Calculated properties

r2SCAN meta-GGA run on Ni2Ga2Al (P-3m1), (11-20) surface, 6.0 Å film finished: mean distance to the nearest neighbour = 2.390 Å, distance between the film's outermost nuclei = 4.111 Å, shortest distance between two atoms = 2.352 Å
r2SCAN meta-GGA run on Ta2NbWC2 (P3m1), (11-20) surface, 9.3 Å film finished: mean distance to the nearest neighbour = 2.122 Å, distance between the film's outermost nuclei = 7.731 Å, shortest distance between two atoms = 2.039 Å
r2SCAN meta-GGA run on (001) orthorhombic ScGe2 surface (Cmcm), 9.4 Å film finished: mean distance to the nearest neighbour = 2.623 Å, distance between the film's outermost nuclei = 7.932 Å, shortest distance between two atoms = 2.447 Å
r2SCAN meta-GGA run on (10-10) hexagonal LaPdHg surface (P-62m), 20.0 Å film finished: mean distance to the nearest neighbour = 2.926 Å, distance between the film's outermost nuclei = 18.42 Å, shortest distance between two atoms = 2.822 Å
r2SCAN meta-GGA run on (101) tetragonal Sc3Pd2 surface (P4/mmm), 12.8 Å film finished: mean distance to the nearest neighbour = 2.807 Å, distance between the film's outermost nuclei = 11.94 Å, shortest distance between two atoms = 2.625 Å
r2SCAN meta-GGA run on (001) monoclinic CoNiSi2 surface (P21), 8.8 Å film finished: mean distance to the nearest neighbour = 2.290 Å, distance between the film's outermost nuclei = 7.356 Å, shortest distance between two atoms = 2.264 Å
r2SCAN meta-GGA run on Rh4PtGa5 (P4/mmm), (110) surface, 6.2 Å film finished: mean distance to the nearest neighbour = 2.574 Å, distance between the film's outermost nuclei = 4.598 Å, shortest distance between two atoms = 2.496 Å
HSE06 hybrid DFT run on (100) Ruddlesden–Popper NaLaTiO4 surface, 3.7 Å film finished: mean distance to the nearest neighbour = 2.001 Å, distance between the film's outermost nuclei = 4.399 Å, shortest distance between two atoms = 1.712 Å
DFT (PBEsol) run on PdSeI2 (P-1), (010) surface, 12.8 Å film finished: mean distance to the nearest neighbour = 2.549 Å, distance between the film's outermost nuclei = 11.95 Å, shortest distance between two atoms = 2.404 Å
DFT (PBEsol) run on ScAu8Ag2, (100) film, about 14 Å thick (on the ordered crystal's own axes), with Cu for the outermost Ag finished: mean distance to the nearest neighbour = 2.732 Å, height between the outermost atoms = 12.51 Å, distance from a replaced site to the nearest atom of the rest of the film = 2.519 Å
HSE06 hybrid DFT run on (11-20) rhombohedral Ga3AlP3Sb surface (R3m), 9.9 Å film finished: mean distance to the nearest neighbour = 2.381 Å, distance between the film's outermost nuclei = 9.246 Å, shortest distance between two atoms = 2.312 Å
DFT (PBEsol) run on (11-20) trigonal Ir2CoAl surface (P3m1), 8.1 Å film finished: mean distance to the nearest neighbour = 2.456 Å, distance between the film's outermost nuclei = 7.034 Å, shortest distance between two atoms = 2.361 Å